Calculations on monoclinic Al$_8$C$_2$S$_7$O in No. 8 (-0.75% (010) biaxial strain) with MS-PBEl (remark: doubtful) yield a directionally averaged hole effective mass (harmonic mean) of 1.285 m_e.
Calculations on monoclinic C$_{20}$H$_{28}$Br$_2$O$_4$ in No. 14 (under 2 GPa) with r2SCAN+D3(BJ) yield a directionally averaged hole effective mass (harmonic mean) of 3.402 m_e.
Calculations on cubic Lu$_3$TlC in No. 221 with PET-MAD-S 1.6 (machine-learned potential) yield a V/N of 21 Å3/atom.
With HSE06, we obtain for tetragonal HfRh$_2$Cu in No. 123 a theoretical bandgap of 0.0 eV.